Simulation summary

amorphous SiO2 with 4.1 OH per nm², reaction [C6H6O3P]* + Ru(tmm)(CO)3 → [C6H6O3P]Ru(tmm)(CO)2* + CO (Ru(tmm)(CO)3 = tricarbonyl(trimethylenemethane)ruthenium) at a full inhibitor layer of phenylphosphonic acid (bound by PhPO3H2 + OH* → PC6H6O3* + H2O; 3.4 per nm²), 1.45 nm² cell
functional: r²SCAN+rVV10
remark: an unconfirmed saddle; one patch of a glass that a learned potential made; the slab has a lower form
atoms-in-molecules (AIM) charge of the reacting O atom at the transition state: -1.48 e
atoms-in-molecules (AIM) charge of the reacting Ru atom at the transition state: 0.86 e
atoms-in-molecules (AIM) charge of the reacting C atom at the transition state: 1.16 e